Simulation summary

With SevenNet-l3i5 (machine-learned potential), we obtain for TaCoCu4 (No. 216) (remark: without LO-TO splitting) a top zone-centre optical mode of 400 cm⁻¹.